Task: estimate the transition-state theory on rev-vdW-DF2//r²SCAN+rVV10 result for the reaction O-H* + Ru(tmm)(CO)3 → O-Ru(CO)3(tmm·H)* (Ru(tmm)(CO)3 = tricarbonyl(trimethylenemethane)ruthenium) at a full inhibitor layer of ethanol (bound by EtOH + OH* → C2H5O* + H2O; 5.9 per nm²), less one molecule per cell, on amorphous HfO2 with 6.7 OH per nm² (1.19 nm² cell, gas at 10 Pa) (remark: not checked against measurements; from a constrained structure, not a true saddle; one patch of a glass that a learned potential made; the product can fall back, so it assumes a further step that takes 1 s; with estimated vibrations).
Answer: log10 of the net rate per site in s⁻¹, ignoring competing reactions (150 °C) -33.3, log10 of the net rate per site in s⁻¹, ignoring competing reactions (250 °C) -29.7 and log10 of the net rate per site in s⁻¹, ignoring competing reactions (350 °C) -27.3

Task: estimate the transition-state theory on optB88-vdW//r²SCAN+rVV10 result for the reaction C-H* + RuO4 → C-(RuO4·H)* at a full inhibitor layer of acetic acid (bound by AcOH + OH* → C2H3O2* + H2O; 0.7 per nm²) on SiOCH, modeled as methylated amorphous SiO2 with 2.8 Si-CH3 and 1.4 OH per nm² (1.45 nm² supercell, gas pressure 10 Pa) (remark: not checked against measurements; one patch of a glass that a learned potential made; the product can fall back, so it assumes a further step that takes 1 s; the slab may have a lower form; with estimated vibrations).
Answer: log10 of the net rate per site in s⁻¹, ignoring competing reactions (150 °C) -6.8, log10 of the net rate per site in s⁻¹, ignoring competing reactions (250 °C) -6.2 and log10 of the net rate per site in s⁻¹, ignoring competing reactions (350 °C) -7.2

Q: What does transition-state theory on ωB97M-V//r²SCAN+rVV10 give for the reaction [C2F3O2]* + Ru(EtCp)2 → EtCp* + [C2F3O2]Ru(EtCp) (Ru(EtCp)2 = bis(ethylcyclopentadienyl)ruthenium) at a full inhibitor layer of CF3COOH (bound by CF3COOH + NH2* → C2O2F3* + NH3; 3.4 per nm²) on a-Si3N4 with 4.3 NH2/nm² and 4.3 NH/nm² (1.16 nm² supercell, gas pressure 10 Pa) (remark: not checked against measurements; a structure isn't fully relaxed; from a constrained structure, not a true saddle; its edge-sharing tetrahedra may be unusually reactive; one patch of a glass that a learned potential made; other bonds change too; the final products' energy is unknown; the slab has a lower form; with estimated vibrations)?
A: The log10 of the net rate per site in s⁻¹, ignoring competing reactions (150 °C) is -70.5, the log10 of the net rate per site in s⁻¹, ignoring competing reactions (250 °C) is -57.3 and the log10 of the net rate per site in s⁻¹, ignoring competing reactions (350 °C) is -48.3.

Task: estimate the transition-state theory on r²SCAN+rVV10 result for the reaction [C4H9O3P]H* + Hf(NMe2)4 → [C4H9O3P]Hf(NMe2)3* + HNMe2 (Hf(NMe2)4 = tetrakis(dimethylamido)hafnium) at a full inhibitor layer of butylphosphonic acid (bound by BuPO3H2 + OH* → PC4H10O3* + H2O; 5.4 per nm²), less one molecule per cell, on a-Al2O3 with a surface OH coverage of 7.2 per nm² (1.11 nm² supercell, gas pressure 10 Pa) (remark: not checked against measurements; an upper limit; one patch of a glass that a learned potential made; the reference layer relaxed to a lower form; the slab has a lower form; with estimated vibrations).
Answer: log10 of the net rate per site in s⁻¹, ignoring competing reactions (150 °C) 4.1, log10 of the net rate per site in s⁻¹, ignoring competing reactions (250 °C) 4.1 and log10 of the net rate per site in s⁻¹, ignoring competing reactions (350 °C) 4.0

Task: estimate the transition-state theory on rev-vdW-DF2//r²SCAN+rVV10 result for the reaction ZnEt2 → ZnC2H5* + C2H5* (ZnEt2 = diethylzinc) on bare Mo(110) (1.12 nm² cell, gas at 10 Pa) (remark: this method missed its lab check on sticking probabilities; from a constrained structure, not a true saddle; with estimated vibrations).
Answer: log10 of the net rate per site in s⁻¹, ignoring competing reactions (150 °C) -10.7, log10 of the net rate per site in s⁻¹, ignoring competing reactions (250 °C) -6.2, log10 of the net rate per site in s⁻¹, ignoring competing reactions (350 °C) -3.4 and log10 of the net rate per site in s⁻¹, ignoring competing reactions (450 °C) -2.5

Task: estimate the transition-state theory on rev-vdW-DF2//r²SCAN+rVV10 result for the reaction Hf(NMe2)4 → C8H23HfN4* + H* (by C-H scission; Hf(NMe2)4 = tetrakis(dimethylamido)hafnium) at a full inhibitor layer of aniline (bound by aniline → C6H6N* + ½ H2; 2.0 per nm²) on pristine W(110) (1.48 nm² supercell, gas pressure 10 Pa) (remark: not checked against measurements; assumes that the H is carried off; its electronic state is in doubt; with estimated vibrations).
Answer: log10 of the net rate per site in s⁻¹, ignoring competing reactions (150 °C) -2.1, log10 of the net rate per site in s⁻¹, ignoring competing reactions (250 °C) -3.0 and log10 of the net rate per site in s⁻¹, ignoring competing reactions (350 °C) -3.6

Q: What does transition-state theory on r²SCAN+rVV10 give for the reaction N-H* + HfCl4 → N-HfCl3* + HCl on θ-TaN(0001), with a full layer of NH in the places of the next N (0.89 nm² supercell, gas pressure 10 Pa) (remark: this method missed its lab check on sticking probabilities; its electronic state is in doubt)?
A: The log10 of the net rate per site in s⁻¹, ignoring competing reactions (150 °C) is 4.2, the log10 of the net rate per site in s⁻¹, ignoring competing reactions (250 °C) is 4.1, the log10 of the net rate per site in s⁻¹, ignoring competing reactions (350 °C) is 4.1 and the log10 of the net rate per site in s⁻¹, ignoring competing reactions (450 °C) is 4.0.

Q: What does transition-state theory on optB88-vdW//r²SCAN+rVV10 give for the reaction Ru(acac)2(CO)2 → Ru(acac)(CO)2* + acac* (Ru(acac)2(CO)2 = bis(acetylacetonato)dicarbonylruthenium) at a full inhibitor layer of (dimethylamino)trimethylsilane (bound by SiMe3(NMe2) → SiC5H14N* + ½ H2; 1.9 per nm²) on pristine Ru(0001) (1.57 nm² supercell, gas pressure 10 Pa) (remark: not checked against measurements; from a constrained structure, not a true saddle; the inhibitors move aside, over an unknown barrier; the product can fall back, so it assumes a further step that takes 1 s; with estimated vibrations)?
A: The log10 of the net rate per site in s⁻¹, ignoring competing reactions (150 °C) is -9.9, the log10 of the net rate per site in s⁻¹, ignoring competing reactions (250 °C) is -11.1 and the log10 of the net rate per site in s⁻¹, ignoring competing reactions (350 °C) is -11.8.

Task: estimate the transition-state theory on rev-vdW-DF2//r²SCAN+rVV10 result for the reaction [C4H9S]* + Hf(NMe2)4 → NMe2* + [C4H9S]Hf(NMe2)3 (Hf(NMe2)4 = tetrakis(dimethylamido)hafnium) at a full inhibitor layer of butanethiol (bound by BuSH + OH* → C4H9S* + H2O; 5.2 per nm²) on a-InGaZnO4 with a surface OH coverage of 6.9 per nm² (1.16 nm² supercell, gas pressure 10 Pa) (remark: not checked against measurements; a higher saddle may lie on the way; from a constrained structure, not a true saddle; one patch of a glass that a learned potential made; the separated products may be too high; the slab has a lower form; with estimated vibrations).
Answer: log10 of the net rate per site in s⁻¹, ignoring competing reactions (150 °C) -28.6, log10 of the net rate per site in s⁻¹, ignoring competing reactions (250 °C) -24.2 and log10 of the net rate per site in s⁻¹, ignoring competing reactions (350 °C) -21.2

Q: What does transition-state theory on optB88-vdW//r²SCAN+rVV10 give for the reaction O-H* + HfCp2Cl2 → O-Hf(C5H5)2Cl* + HCl (HfCp2Cl2 = dichlorobis(cyclopentadienyl)hafnium) on model native oxide of Mo: a-MoO3, 4.1 OH nm⁻² (1.46 nm² supercell, gas pressure 10 Pa) (remark: r2SCAN+rVV10 missed its lab check on sticking probabilities; from a constrained structure, not a true saddle; one patch of a glass that a learned potential made; with estimated vibrations)?
A: The log10 of the net rate per site in s⁻¹, ignoring competing reactions (150 °C) is 4.1, the log10 of the net rate per site in s⁻¹, ignoring competing reactions (250 °C) is 4.1, the log10 of the net rate per site in s⁻¹, ignoring competing reactions (350 °C) is 4.0 and the log10 of the net rate per site in s⁻¹, ignoring competing reactions (450 °C) is 4.0.

Q: What does transition-state theory on r²SCAN+rVV10 give for the reaction TiCl4 → TiCl3* + Cl* at a full inhibitor layer of bis(dimethylamino)dimethylsilane (bound by SiMe2(NMe2)2 → SiC4H12N* + C2H6N*; 1.1 per nm²) on TiN (100), bare (1.78 nm² supercell, gas pressure 10 Pa) (remark: not checked against measurements; the product can fall back, so it assumes a further step that takes 1 s; with estimated vibrations)?
A: The log10 of the net rate per site in s⁻¹, ignoring competing reactions (150 °C) is 2.5, the log10 of the net rate per site in s⁻¹, ignoring competing reactions (250 °C) is 2.2 and the log10 of the net rate per site in s⁻¹, ignoring competing reactions (350 °C) is 2.0.

Task: estimate the transition-state theory on r²SCAN+rVV10 result for the reaction Hf(MeCp)2Me(OMe) → C14H19HfO* + H* (by C-H scission; Hf(MeCp)2Me(OMe) = methoxo(methyl)bis(methylcyclopentadienyl)hafnium) on pristine Cu(111) (1.48 nm² supercell, gas pressure 10 Pa) (remark: this method missed its lab check on sticking probabilities; assumes that the H is carried off).
Answer: log10 of the net rate per site in s⁻¹, ignoring competing reactions (150 °C) -1.6, log10 of the net rate per site in s⁻¹, ignoring competing reactions (250 °C) -1.9, log10 of the net rate per site in s⁻¹, ignoring competing reactions (350 °C) -2.1 and log10 of the net rate per site in s⁻¹, ignoring competing reactions (450 °C) -2.2

Task: estimate the transition-state theory on rev-vdW-DF2//r²SCAN+rVV10 result for the reaction [C5H13O2Si]* + HfCl4 → Cl* + [C5H13O2Si]HfCl3* at a full inhibitor layer of trimethoxy(propyl)silane (bound by Si(nPr)(OMe)3 + H* → SiC5H13O2* + CH4O; 2.3 per nm²) on monoclinic ZrO2(-111), hydroxylated (4.5 bridging OH per nm²) (1.33 nm² supercell, gas pressure 10 Pa) (remark: not checked against measurements; from a constrained structure, not a true saddle; in the adsorbed product the ligand only bridges to the surface; other bonds change too; the constraint may raise the top; the product can fall back, so it assumes a further step that takes 1 s; with estimated vibrations).
Answer: log10 of the net rate per site in s⁻¹, ignoring competing reactions (150 °C) -13.8, log10 of the net rate per site in s⁻¹, ignoring competing reactions (250 °C) -13.7 and log10 of the net rate per site in s⁻¹, ignoring competing reactions (350 °C) -13.8